DFT results

formula; symmetry; case; functional; calculated band gap [eV]
Sn2F3I; Cmcm, orthorhombic; uniaxial [100] strain of +1%; PBEsol; 2.21